Simulation summary

## clean rutile SnO2(110), ordered monolayer of the phosphonic acid C10H6F17O3P (R-PO(OH)2 → RPO3H* + H*, R = 1H,1H,2H,2H-perfluorodecyl, H* on a surface anion), coverage 3.11 molecules nm⁻², 2 per surface cell
r2SCAN+rVV10 on rev-vdW-DF2 geometries results
remark: not checked against measurements; sensitive to the slab's thickness; a proton has passed between the heads, so the equation gives their average form
reaction energy per molecule relative to the uncoated surface and gas-phase molecules (negative = favorable): -4.32 eV

## dissociation of adsorbed Si3H8 into adsorbed SiH3SiH2 and SiH3 on Si-terminated NbSi2(10-12) with 5.2 preadsorbed I atoms per nm², supercell area of 1.53 nm²
harmonic transition-state theory on r2SCAN+rVV10//rev-vdW-DF2 results
remark: the same calculation in rev-vdW-DF2 missed its lab check on clean surfaces' barriers; DFT didn't follow the whole path
base-10 logarithm of the reaction probability per incident gas molecule at 300 °C, if not blocked by the layer: -8.9

## single-layer GaInSeTe2 with the α-In2Se3 structure, layer sequence Te–Ga–Se–In–Te from the bottom, ref. polar phase with the 4-coordinated metal on the bottom, reversed-polarization state, fully relaxed lattice
DFT-r2SCAN results
remark: not checked against measurements; the gap closes away from the polar form, so it's sensitive to the k-mesh
ΔE relative to the polar phase: 550.36 meV per 5-atom cell

## cubic ruthenium monosilicide (RuSi) (Pm-3m), uniaxial tension along [100] superimposed on a constant hydrostatic tensile stress of 2 GPa, other stress components relaxed, stress and strain relative to the hydrostatic state
DFT-r2SCAN results
remark: past the first instability in r2SCAN
transverse strain along [010] at 8.8% tensile strain: -1.9 %
transverse strain along [010] at 10% tensile strain: -2.3 %
transverse strain along [010] at 10.9% tensile strain: -2.6 %
transverse strain along [010] at 12.5% tensile strain: -3.2 %
transverse strain along [010] at 15% tensile strain: -4.2 %